Calculated properties

Task: estimate the DFT-r2SCAN result for Hf₂CSe MAX phase.
Answer: volume 15.9 Å³ per atom

Q: What does WC give for Ga1 Li1 Te2 (space group P3m1) (in the LiAlTe₂ lattice)?
A: The density of states within about 0.2 eV of the Fermi level is 0.257 states/eV per atom and the mean Fermi velocity is 3.778 10⁵ m/s.

Q: What does DFT-r2SCAN give for Pd1 V2 (space group Fd3̄m)?
A: The density is 8.465 g/cm³, the mean distance to the nearest neighbour is 2.576 Å, the lattice constant a is 6.889 Å and the shortest distance from Pd to another atom is 2.856 Å.

Task: estimate the HSE06+D3(BJ) result for TiNbSe4 (space group P2/m) (-1% biaxial strain in the (001) plane).
Answer: lowest optical phonon at the zone centre (negative if imaginary) 127.2 cm⁻¹

Q: What does DFT-PBEsol give for Bi1 Ca2 Li2 Sb1 (space group P6̄m2)?
A: The lowest optical phonon at the zone centre (negative if imaginary) is -69.73 cm⁻¹.

Q: What does DFT-PBEsol give for C1 Ge3 Sn6 (space group R3m) (external pressure of 6 GPa) (remark: without LO-TO splitting)?
A: The top optical phonon is 551 cm⁻¹.

Q: What does evGW0@r2SCAN give for Cu2 Ge1 Mg1 Se4 (space group I4̄2m) (under uniaxial strain of +3% in the [001] direction)?
A: The calculated smallest direct gap is 0.833 eV.

Task: estimate the DFT-r2SCAN result for Ag2 Cd1 Ge1 Se2 Te2 (space group C2).
Answer: volume 29.2 Å³ per atom

Q: What does r2SCAN+D3(BJ) give for Br1 H4 I1 Li1 Na1 O2 (space group Pm) (external pressure of 8 GPa)?
A: The static permittivity is 5.9.

Q: What does DFT-PBEsol give for Cd1 Ti3 Zn2 (space group Cmmm)?
A: The net moment is 0.21 μB per atom.

Q: What does DFT-r2SCAN give for Au1 Ca2 Ga3 (space group Cm) (-2.4% uniaxial deformation along [001], cell otherwise fixed) (remark: without LO-TO splitting)?
A: The top optical phonon is 226 cm⁻¹.

Q: What does DFT-HSE06 give for Ba2 F1 La1 O3 (space group P4/nmm)?
A: The calculated band gap is 3.92 eV.